First-principles data

[optB88-vdW//rev-vdW-DF2] bond cleavage in MoCl5* forming MoCl4* + Cl* on Si-terminated tetragonal MoSi2(112) after preadsorption of 6.5 Cl atoms nm⁻², in-plane cell area 1.24 nm² (remark: the same calculation in rev-vdW-DF2 missed its lab check on clean surfaces' barriers; the barrier may be far too high, as the path may not begin at the reactant's lowest pose; the saddle has no imaginary mode on a rigid slab; the surface itself rearranges; the layer rearranges into a higher form than its reference, and a lower one may exist; may include a further rebuilding of the surface; the saddle is mainly another motion than the bond's breaking; further bonds break past the saddle): energy of the activated complex relative to the reactant in the gas phase = 0.47 eV